Simulation summary

Tl2NaSbO4 [I-4, #82] / HSE06 / average volume per atom 20.3 Å³/atom
K2ZrTiO6 [Cm, #8], +1.6% uniaxial strain along [100], other dimensions held / WC / theoretical E_g^dir 2.387 eV
CTe2 (carbon ditelluride) [P4_2/mnm, #136] / DD-RSH-CAM / theoretical energy band gap 1.53 eV
ZrTa2SiC4 [P3m1, #156] / PET-MAD-S 1.6 (machine-learned potential) / C44 82.50 GPa / isotropic Poisson ratio (VRH) 0.305 / aggregate compressional wave velocity V_P 6.154 km s⁻¹ / polycrystalline shear wave velocity 3.257 km s⁻¹ / Θ_D (elastic) 452.9 K
NaBaTiBiO6 [F-43m, #216], +1% biaxial strain in the (001) plane, other dimensions held / GW (G0W0@PBE) / theoretical energy band gap 2.23 eV
ZnPbO3 [R32, #155], R32 order with 57% unlike pairs / r2SCAN+rVV10 / average volume per atom 12.2 Å³/atom
Si5Ge6C [P3m1, #156], +1.5% uniaxial strain along [0001] / r²SCAN / total energy per atom referenced to zero strain 2.654 meV/atom / stress along the uniaxial loading direction (positive for tension) 2.863 GPa
HfFePd6 [P4/mmm, #123], -0.8% biaxial strain in the (001) plane / PBEsol / total magnetic moment per atom 0.55 Bohr magnetons per atom